Task: estimate the r2SCAN+D3(BJ) result for the (001) surface of Mg3MoN4 (space group C2/m) (12.1 Å film).
Answer: electron affinity 2.18 eV

Task: estimate the PBEsol result for the (11-20) surface of MgCdHg3S5 (space group R3m) (8.3 Å film).
Answer: electron affinity 4.59 eV

Q: What does TM give for the (101) surface of BaGaSbF (space group P4/nmm) (8.3 Å film)?
A: The electron affinity is 3.41 eV.

Task: estimate the HSE06 result for the (11-20) surface of NaLiBe2P2 (space group P-3m1) (5.5 Å film).
Answer: electron affinity 3.07 eV

Q: What does HSE06 give for the (11-20) surface of MgTi3O6 (space group R-3) (5.2 Å film)?
A: The electron affinity is 3.18 eV.

Q: What does vdW-DF3-opt2 give for an ultrathin sheet of CaPb2O2Cl2 (space group C2/m) (2 layers)?
A: The electron affinity is 3.53 eV.

Q: What does rVV10 give for an ultrathin sheet of TiS2 (space group P63mc) (2 layers) (remark: doubtful: the smearing may have much effect on the result)?
A: The electron affinity is 5.90 eV.

Task: estimate the PBEsol result for the (010) surface of K2Li3Br5 (space group C2/m) (6.3 Å film).
Answer: electron affinity 1.90 eV

Q: What does HSE06 give for the (100) surface of AgNi2GaF8 (space group Cmmm) (10.0 Å film)?
A: The electron affinity is 4.30 eV.

Task: estimate the r²SCAN result for the (100) surface of AgCuIn2Se4 (space group I-42m) (11.8 Å film).
Answer: electron affinity 5.21 eV

Q: What does r²SCAN give for the (100) surface of K2Sn3Te5 (space group C2/m) (6.8 Å film)?
A: The electron affinity is 3.34 eV.

Q: What does LDA give for the (001) surface of GaAl4N5 (space group Immm) (7.2 Å film)?
A: The electron affinity is 4.09 eV.

Q: What does BEEF-vdW give for the neutral Te vacancy (site 4 of 4) in a sheet of Ga6Te4SeS (60-atom cell) (remark: doubtful)?
A: The electron affinity is 4.52 eV.

Task: estimate the SCAN+rVV10 result for a (100) thin film of AgBS2 (about 13 Å thick (on the ordered crystal's own axes), with Se for the outermost S).
Answer: electron affinity 4.21 eV

Task: estimate the HISS result for a (001) thin film of RhAsTe (about 12 Å thick, with Sb for the outermost As).
Answer: electron affinity 4.52 eV

Q: What does v2-sregTM give for the (110) surface of AgAlTe2 (space group Pmn21) (7.9 Å film)?
A: The electron affinity is 3.97 eV.

Q: What does HSE06 give for the (001) surface of LiCaAs (space group Pnma) (11.8 Å film)?
A: The electron affinity is 1.65 eV.

Task: estimate the r²SCAN result for an ultrathin sheet of Pt2S3Se (space group P2/m) (1 layer).
Answer: electron affinity 4.51 eV

Q: What does HSEsol give for the (11-20) surface of CsZnInCl6 (space group P312) (12.9 Å film)?
A: The electron affinity is 3.43 eV.

Q: What does r2SCAN+D4 give for a sheet of AuAlClBr3 (space group P1) (2 layers) (remark: doubtful)?
A: The electron affinity is 3.99 eV.

Task: estimate the HSE06 result for the (11-20) surface of Cd2Zn2S3Se (space group R3m) (10.0 Å film).
Answer: electron affinity 3.79 eV

Task: estimate the HSE12 result for an ultrathin sheet of HfMo2O8.
Answer: electron affinity 5.00 eV

Q: What does r²SCAN give for the (110) surface of chalcopyrite InGaSb2 (11.2 Å film)?
A: The electron affinity is 3.94 eV.

Task: estimate the HSE06 result for an ultrathin sheet of Zr2SeTe3.
Answer: electron affinity 4.92 eV